Q: What does DFT (r2SCAN) give for In1 N1 Th3 in Pm-3m, cubic?
A: The magnetic moment per atom is 0.0 μB/atom.

Task: estimate the DFT (r2SCAN) result for As2 Cs1 F7 in Fmm2, orthorhombic.
Answer: magnetic moment per atom 0.0 μB/atom